Compound; System; Theory; Remark; Result
bare Ir(111) substrate; ordered monolayer of the thiol C6H5F9S (R-SH → RS* + ½ H2, R = 1H,1H,2H,2H-perfluorohexyl), molecules packed at 2.62 per nm², 1 to a cell; rev-vdW-DF2; "not checked against measurements; a thicker slab probably binds a little more strongly"; "ΔE_rxn per molecule (vs uncoated surface + gas, negative if favourable) -2.24 eV; ΔE_rxn per unit area (vs uncoated surface + gas, negative if exothermic) -5.9 eV/nm²"
clean wz-ZnO(10-10) surface; ordered monolayer of the carboxylic acid C7H5F9O2 (R-COOH → RCOO* + H*, R = 1H,1H,2H,2H-perfluorohexyl, H* on a surface anion), molecules packed at 1.99 per nm², 1 to a cell; rev-vdW-DF2; not checked against measurements; "ΔE_rxn per molecule (vs uncoated surface + gas, negative if favourable) -2.90 eV; ΔE_rxn per unit area (vs uncoated surface + gas, negative if exothermic) -5.8 eV/nm²"
pristine anatase TiO2(101); ordered monolayer of the phosphonic acid C12H24F3O3P (R-PO(OH)2 → RPO3H* + H*, R = 12,12,12-trifluorododecyl, H* on a surface anion), molecules packed at 2.58 per nm², 1 to a cell; BEEF-vdW on rev-vdW-DF2 geometries; not checked against measurements; ΔE_rxn per molecule (vs uncoated surface + gas, negative if favourable) -2.55 eV
bare Ni(111) substrate; ordered monolayer of the amine C8H19N (R-NH2 → RNH2*, R = octyl), molecules packed at 4.81 per nm², 1 to a cell; r2SCAN+rVV10 on rev-vdW-DF2 geometries; not checked against measurements; "ΔE_rxn per molecule (vs uncoated surface + gas, negative if favourable) -1.51 eV; work function of the surface without the monolayer 5.00 eV"
unmodified RuAl (110) surface; ordered monolayer of the thiol C11H24OS (R-SH → RS* + ½ H2, R = 11-hydroxyundecyl), molecules packed at 3.99 per nm², 1 to a cell; optB88-vdW on rev-vdW-DF2 geometries; "not checked against measurements; r2SCAN+rVV10's magnetism here may be an artefact"; ΔE_rxn per molecule (vs uncoated surface + gas, negative if favourable) -3.43 eV
Ta-terminated (0001) face of θ-TaN; ordered monolayer of the amine C8H19N (R-NH2 → RNH2*, R = octyl), molecules packed at 4.48 per nm², 1 to a cell; r2SCAN+rVV10 on rev-vdW-DF2 geometries; "not checked against measurements; the uncoated surface has a lower, rebuilt form"; ΔE_rxn per molecule (vs uncoated surface + gas, negative if favourable) -1.78 eV
bare Pt(111) substrate; ordered monolayer of the sulfonic acid C6H6O3S (R-SO3H → RSO3* + ½ H2, R = phenyl), molecules packed at 5 per nm², 2 to a cell; r2SCAN+rVV10 on rev-vdW-DF2 geometries; "not checked against measurements; includes a rearrangement of the surface"; ΔE_rxn per molecule (vs uncoated surface + gas, negative if favourable) -1.09 eV
bare Al(111) substrate; ordered monolayer of the carboxylic acid C12H22O2 (R-COOH → RCOO* + ½ H2, R = undec-10-enyl), molecules packed at 4.15 per nm², 2 to a cell; BEEF-vdW on rev-vdW-DF2 geometries; "not checked against measurements; a thicker slab binds a little more weakly"; ΔE_rxn per molecule (vs uncoated surface + gas, negative if favourable) -2.33 eV
unmodified NiAl (110) surface; ordered monolayer of the carboxylic acid C7HF5O2 (R-COOH → RCOO* + ½ H2, R = pentafluorophenyl), molecules packed at 3.46 per nm², 2 to a cell; BEEF-vdW on rev-vdW-DF2 geometries; not checked against measurements; "ΔE_rxn per molecule (vs uncoated surface + gas, negative if favourable) -1.78 eV; work function of the surface without the monolayer 4.91 eV"
bare Ta(110) substrate; ordered monolayer of the thiol C6H5F9S (R-SH → RS* + ½ H2, R = 1H,1H,2H,2H-perfluorohexyl), molecules packed at 3.72 per nm², 2 to a cell; BEEF-vdW on rev-vdW-DF2 geometries; not checked against measurements; "ΔE_rxn per molecule (vs uncoated surface + gas, negative if favourable) -2.94 eV; work function of the surface without the monolayer 5.01 eV"
unmodified AlN (10-10) surface; ordered monolayer of the phosphonic acid C6H2F5O3P (R-PO(OH)2 → RPO3H* + H*, R = pentafluorophenyl, H* on a surface anion), molecules packed at 3.24 per nm², 2 to a cell; r2SCAN+rVV10 on rev-vdW-DF2 geometries; "not checked against measurements; protons moved, so the layer isn't quite the equation's product"; ΔE_rxn per molecule (vs uncoated surface + gas, negative if favourable) -7.44 eV
4H-SiC (0001) bearing a single OH on each uppermost Si atom; ordered monolayer of the silanetriol C11H24O3Si (O-H* + R-Si(OH)3 → O-Si(OH)2R* + H2O, R = undec-10-enyl), molecules packed at 3.49 per nm², 2 to a cell; BEEF-vdW on rev-vdW-DF2 geometries; "not checked against measurements; on the hexagonally stacked one of this polytype's two terraces; the silanes aren't cross-linked"; ΔE_rxn per molecule (vs uncoated surface + gas, negative if favourable) -0.74 eV
adsorbate-free rutile-type SnO2(110); ordered monolayer of the phosphonic acid C6H2F5O3P (R-PO(OH)2 → RPO3H* + H*, R = pentafluorophenyl, H* on a surface anion), molecules packed at 3.11 per nm², 2 to a cell; optB88-vdW on rev-vdW-DF2 geometries; "not checked against measurements; sensitive to the slab's thickness; protons moved, so the layer isn't quite the equation's product"; ΔE_rxn per molecule (vs uncoated surface + gas, negative if favourable) -3.81 eV